DFT results

| compound | space group | case | theory | remark | result |
|---|---|---|---|---|---|
| (1 1 0)-oriented RhNiCuZn surface | No. 216 | 4.1 Å slab | r2SCAN meta-GGA | - | ⟨d_NN⟩ 2.480 Å; slab thickness between the outermost nuclei 2.561 Å; separation of the closest pair of atoms 2.476 Å |
| (1 0 0)-oriented InAl8 surface | No. 139 | 4.4 Å slab | r2SCAN meta-GGA | doubtful: it includes the strain energy of another functional's geometry | surface energy γ 1.02 J m-2 |
| AuCu5Sn3Bi3 | No. 156 | neutral Au antisite on the Sn site (AuSn) (site 2 of 3), 36-atom supercell | r2SCAN meta-GGA | - | mean outward relaxation of the nearest neighbours around the defect -0.012 Å; maximum atomic displacement in the host lattice 0.086 Å |
| La3ScO6 | R3 | - | r2SCAN meta-GGA | - | transverse wave speed c_T in a polycrystalline solid 2.833 km/s; Debye temperature derived from elastic moduli 377.4 K |
| LiBr | - | (11-20) film, about 8 Å thick | HSE06 hybrid DFT | - | electron affinity (EA) 1.84 eV |
| ScBi3O6 | P21/c | Pb substituting for Bi (6-fold site), 1 in 12 | GAM | - | total spin moment per cell 0.999 Bohr magnetons; maximum local spin moment 0.241 Bohr magnetons |
| ordered Ga0.5Al0.5Sb | No. 115 | neutral Sb vacancy (VSb) (next to 2 Al and 2 Ga), 48-atom cell, chemical potentials of the pure elements | MACE-MPA-0+D3(BJ) (machine-learned potential) | doubtful | formation enthalpy 2.46 eV |
| LaAuCu2 | R3m | - | MACE-MPA-0 (machine-learned potential) | - | G_H 24.36 GPa; Young's modulus (Voigt–Reuss–Hill average) 66.27 GPa; elastic constant C11 122.1 GPa; elastic constant C12 61.59 GPa; elastic constant C13 59.22 GPa; elastic constant C33 108.0 GPa |
| Fe4CoNi15 | No. 123 | - | EAM (force field) | - | G_H 72.01 GPa; Young's modulus (Voigt–Reuss–Hill average) 188.4 GPa; elastic constant C11 209.6 GPa; elastic constant C12 140.4 GPa; elastic constant C13 140.7 GPa; elastic constant C33 209.1 GPa |
| FePt3 | P63/mmc | neutral Fe vacancy, 24-atom cell | r2SCAN meta-GGA | - | electronic DOS in a window of about ±0.4 eV centered on the Fermi energy 0.779 states/eV per atom; degree of spin polarisation around E_F -2.18 %; total spin moment per cell 24.05 Bohr magnetons; maximum local spin moment 3.526 Bohr magnetons |
| Ta8Au | No. 139 | - | r2SCAN meta-GGA | - | unit cell dimension a 9.662 Å; lattice parameter c 3.450 Å; D_calc 16.96 g/cc; ⟨d_NN⟩ 2.838 Å; separation of the closest pair of atoms 2.814 Å |
| HfTiVSe6 | No. 8 | two-dimensional structure, 2L | rVV10 | - | work function 5.60 eV |
| Mg12RhIn3 | No. 123 | - | OFR2 | - | electronic DOS in a window of about ±0.4 eV centered on the Fermi energy 0.435 states/eV per atom |
| (1 0 0)-oriented HfTaSi surface | No. 129 | 11.3 Å slab | r2SCAN meta-GGA | - | work function 4.23 eV |
| LaCu4In | F-43m | neutral La-on-Cu antisite, 24-atom cell, from the pure elements | r2SCAN meta-GGA | - | formation enthalpy 2.47 eV |
| (1 1 0)-oriented BaGeP2 surface | No. 122 | 10.2 Å slab | r2SCAN meta-GGA | - | VBM depth below vacuum 4.24 eV |